DFT results

| Formula | Space group | Functional | Near-Fermi-level density of states (DOS, window half-width ≈ 0.4 eV) [states/eV per atom] |
|---|---|---|---|
| tetragonal MgHf12In3 | P4/mmm | r2SCAN+SOC | 0.828 |